First-principles data

Ba2LaTaO6 [R-3] by B3LYP → mean atomic volume 16.6 A^3/atom
HfAgPtZn [I-4m2], fixed HfRhPtZn cell by WC → average DOS within approximately ±0.2 eV of the Fermi level 0.506 states/eV per atom, ⟨v_F⟩ 4.062 10⁵ m/s